First-principles data

Cd4Hg2SeS5 (space group P3m1) by PBEsol0 (remark: doubtful: it includes the strain energy of another functional's geometry) => alloy formation enthalpy from the P3m1 parent compounds Cd₂HgS₃ and Cd₂HgSe₃ 8.220 meV atom⁻¹